Calculated properties

r²SCAN+rVV10 run on ordered Cs0.5Rb1.5TlBr3 (C2/m) finished: electron effective mass m_e* along the b direction = 0.39 m_0, electron effective mass perpendicular to the ab plane = 0.63 m_0, electron effective mass m_e* along the a direction = 1.4 m_0
r2SCAN meta-GGA run on orthorhombic AIS finished: electron effective mass along [001] = 0.14 m_0, electron effective mass m_e* along the a direction = 0.15 m_0, electron effective mass m_e* along the b direction = 0.16 m_0
r²SCAN+U run on NbVO4 (C2) finished: electron effective mass m_e* along the b direction = 0.45 m_0, effective mass m_n* for electrons 2° away from the a axis = 0.47 m_0, m_e* (2° from c*) = 32 m_0
r²SCAN+rVV10 run on Pm2TbIn3Se6 (C2/m) finished: electron effective mass m_e* along the a direction = 0.45 m_0, electron effective mass m_e* along the b direction = 0.48 m_0, electron effective mass perpendicular to the ab plane = 5.1 m_0
r²SCAN+rVV10 run on ZnScInSe3 (Cmcm) finished: electron effective mass m_e* along the a direction = 0.60 m_0, electron effective mass m_e* along the b direction = 1.0 m_0, electron effective mass along [001] = 3.7 m_0
r²SCAN+rVV10 run on KHgSbBr6 (P312) finished: conduction-band effective mass parallel to the ab plane = 0.76 m_0, electron effective mass along [001] = 0.67 m_0
r²SCAN+rVV10 run on CsNa2PSe4 (I-42m) finished: conduction-band effective mass parallel to the ab plane = 0.87 m_0, electron effective mass along [001] = 0.57 m_0
r²SCAN+rVV10 run on C15H12FN3O (P21) finished: electron effective mass m_e* along the b direction = 2.5 m_0, electron effective mass m_e* along the a direction = 7.0 m_0
r²SCAN+U run on MgMn2Si4O12 (C2) finished: electron effective mass m_e* along the a direction = 0.80 m_0, electron effective mass m_e* along the b direction = 1.0 m_0
r2SCAN meta-GGA run on RhRuF6 (P312) finished: conduction-band effective mass parallel to the ab plane = 26 m_0
r2SCAN meta-GGA run on Li2TaSbO6 (R3) finished: conduction-band effective mass parallel to the ab plane = 0.77 m_0, electron effective mass along [001] = 0.69 m_0
r²SCAN+rVV10 run on Cs2CaZn2S4 (C2/m) finished: electron effective mass m_e* along the b direction = 0.24 m_0, effective mass of electrons at an angle of 2° to the crystallographic c axis = 0.60 m_0, effective mass of conduction electrons along a direction inclined 2° to the reciprocal lattice vector a* = 0.84 m_0
r²SCAN+rVV10 run on La3ZnGaSe7 (P63) finished: conduction-band effective mass parallel to the ab plane = 0.78 m_0, electron effective mass along [001] = 0.52 m_0
r²SCAN+rVV10 run on GdScH2Br4 (P-6m2) finished: conduction-band effective mass parallel to the ab plane = 8.5 m_0, electron effective mass along [001] = 11 m_0
r²SCAN+rVV10 run on Tl2CuPaSe4 (P2/m) finished: m_e* (8° from c*) = 0.92 m_0, effective mass m_n* for electrons 8° away from the a axis = 2.6 m_0, electron effective mass m_e* along the b direction = 3.6 m_0
r2SCAN meta-GGA run on KHfO(AsO4) (C2/c) finished: electron effective mass m_e* along the b direction = 0.46 m_0, effective mass of conduction electrons along a direction inclined 15° to the reciprocal lattice vector a* = 0.50 m_0, effective mass of electrons at an angle of 15° to the crystallographic c axis = 0.71 m_0
r2SCAN meta-GGA run on InSb4F13 (I-4) finished: conduction-band effective mass parallel to the ab plane = 1.1 m_0, electron effective mass along [001] = 2.4 m_0
r2SCAN meta-GGA run on Li3LaBi2S6 (C2/m) finished: m_e* (4° from c*) = 3.5 m_0, electron mass transverse to that direction = 0.51 m_0
r²SCAN+rVV10 run on TlCeAgS3 (Cmcm) finished: electron effective mass m_e* along the a direction = 34 m_0
r2SCAN meta-GGA run on ordered Mg0.5Cd0.5S (P1) finished: effective electron mass at 24° to the [10−1] direction = 0.22 m_0, effective electron mass at 13° to the [1−11] direction = 0.23 m_0, effective electron mass at 9° to the [111] direction = 0.25 m_0
r²SCAN+rVV10 run on SmPSe4 (P-1) finished: effective electron mass at 11° to the [110] direction = 0.56 m_0, effective electron mass at 17° to the [1−10] direction = 0.70 m_0, effective mass of electrons at an angle of 18° to the crystallographic c axis = 2.4 m_0
r2SCAN meta-GGA run on Cu2ScInO4 (P-3m1) finished: conduction-band effective mass parallel to the ab plane = 0.46 m_0, electron effective mass along [001] = 0.91 m_0
r2SCAN meta-GGA run on Cm(OH)2Br (P21/m) finished: effective mass m_n* for electrons 5° away from the a axis = 41 m_0
r²SCAN+rVV10 run on C7H12AgN5S3 (P-1) finished: effective electron mass at 4° to the [01−1] direction = 1.5 m_0, effective electron mass at 18° to the [111] direction = 2.7 m_0, effective mass m_n* for electrons 10° away from the a axis = 7.3 m_0